Computed values

Task: estimate the HSE06 result for TiWRu3Al3 (Pmm2, No. 25).
Answer: calculated electronic band gap 0.00 eV

Q: What does HSE06+D3 give for ZrPtS4 (P2/m) (-0.5% uniaxial strain along [001])?
A: The calculated electronic band gap is 1.44 eV.